Compound; Space group; Case; Theory; Remark; (0/2+) transition level above the valence band [eV]; (0/2+) transition level below the conduction band [eV]
monoclinic Ag2HgGeTe2Se2; C2, monoclinic; vacancy on the tellurium sublattice; r2SCAN+rVV10 with HSE06 band edges; further charges may be stable; 0.20; 0.37